Within HSE06, Y₂Nb₁₆C₉ (space group #12) (dopant pair: middle) is found to have a density of states within about 0.4 eV of the Fermi level of 0.433 states/eV per atom. Within PBEsol, Y(Ta) in Ta₄N₅ (space group #87) (1 of 16 replaced) is found to have a density of states within about 0.4 eV of the Fermi level of 0.208 states/eV per atom. Within HSE06, Ag(Rh) in Nb₆FeRh (space group #200) (1 of 4 replaced) (remark: doubtful: the average over energy may be far from the value at the Fermi level itself, and can even change the other way) is found to have a density of states within about 0.4 eV of the Fermi level of 0.509 states/eV per atom. Rh4AlGa3Ge2 (space group Cm) was studied in r2SCAN, where its density of states within about 0.4 eV of the Fermi level equals 0.436 states/eV per atom and its energy of mixing from Rh2Ga2Ge and Rh2Al2Ge in the P-3m1 structure equals -2.049 meV/atom. A neutral In vacancy (site 2 of 3) in In5Sn2Bi4 (space group P2/m) (33-atom cell) was studied in r2SCAN (remark: doubtful), where its density of states within about 0.4 eV of the Fermi level equals 0.455 states/eV per atom. Sb(Bi) in Ti₆PdBi (space group #200) (1 of 4 replaced) was studied in r2SCAN, where its density of states within about 0.4 eV of the Fermi level equals 1.032 states/eV per atom. Within SOGGA11, Fe₃O₄ (space group #227) is found to have a density of states within about 0.4 eV of the Fermi level of 0.897 states/eV per atom, a spin polarisation near the Fermi level of -90.82 % and a largest spin moment on one atom of 3.415 μB. Experiment gives Fe3O4 (Fd-3m) an ordered moment of 3.82 μB (single crystal, for Fe, 298 K, A (tetrahedral) site, 1.2% Ti, room temperature uncertain). Nb11CuO12 (space group I4/mmm) was studied in HSE06, where its density of states within about 0.4 eV of the Fermi level equals 0.279 states/eV per atom. Within r2SCAN-L, KY₂MnO₅ (space group #71) is found to have a density of states within about 0.4 eV of the Fermi level of 0.174 states/eV per atom, a spin polarisation near the Fermi level of 99.89 % and a largest spin moment on one atom of 3.610 μB. Ti₂Al₂Hf₂C₅ (space group #166) was studied in HSE06, where its density of states within about 0.4 eV of the Fermi level equals 0.198 states/eV per atom. Within BLYP, neutral V(In) in Ag₉ZnIn₂ (space group #123) (supercell of 24 atoms) is found to have a density of states within about 0.4 eV of the Fermi level of 0.284 states/eV per atom. As(O) in RuO₂ (space group #205) (1 of 16 replaced) was studied in r2SCAN+rVV10, where its density of states within about 0.4 eV of the Fermi level equals 0.562 states/eV per atom. Within MS1, Mn(Sb) in famatinite Cu₃SbS₄ (space group #121) (1 of 4 replaced) is found to have a density of states within about 0.4 eV of the Fermi level of 0.388 states/eV per atom, a spin polarisation near the Fermi level of 16.05 %, a net spin moment of the cell of 2.617 μB and a largest spin moment on one atom of 3.738 μB. Mg₈Au₃Bi₂ (space group #65) was studied in r2SCAN, where its density of states within about 0.4 eV of the Fermi level equals 0.246 states/eV per atom. Cd3HgS4 (space group Pm-3m) was studied in r2SCAN+rVV10, where its density of states within about 0.4 eV of the Fermi level equals 0.124 states/eV per atom. Within PBEsol, neutral V(La) in CaLaY₂Ru (space group #123) (supercell of 30 atoms) is found to have a density of states within about 0.4 eV of the Fermi level of 0.999 states/eV per atom. Ba₂Mn₂CoNiP₄ (space group #21) was studied in SOGGA11, where its density of states within about 0.4 eV of the Fermi level equals 0.616 states/eV per atom and its energy of mixing from BaMnCoP2 and BaMnNiP2 in the I-4m2 structure equals -8.821 meV/atom. Y₆In₅Ga (space group #65) was studied in LDA, where its density of states within about 0.4 eV of the Fermi level equals 0.617 states/eV per atom. Ti₂Ru₃Ir₃Al₄ (space group #44) was studied in HSEsol, where its density of states within about 0.4 eV of the Fermi level equals 0.173 states/eV per atom. Within mBEEF, Hg(Ga) in SrPtGa (space group #187) (1 of 8 replaced) is found to have a density of states within about 0.4 eV of the Fermi level of 0.560 states/eV per atom. Zr5Sn3N (space group P63/mcm) was studied in r2SCAN, where its density of states within about 0.4 eV of the Fermi level equals 0.501 states/eV per atom. Neutral V(S) (site 1 of 4) in TiMo₃S₈ (space group #25) (supercell of 24 atoms) was studied in LDA, where its density of states within about 0.4 eV of the Fermi level equals 0.233 states/eV per atom. Within MS-PBEl, Zn(Co) in RuCo₂PtAl₄ (space group #12) (1 of 8 replaced) is found to have a density of states within about 0.4 eV of the Fermi level of 0.247 states/eV per atom, a spin polarisation near the Fermi level of 15.37 %, a net spin moment of the cell of 2.185 μB and a largest spin moment on one atom of 0.834 μB. Neutral V(Ga) (6-fold site) in Y₃Cu₂Ga₇ (space group #166) (supercell of 48 atoms) was studied in r2SCAN, where its density of states within about 0.4 eV of the Fermi level equals 0.365 states/eV per atom.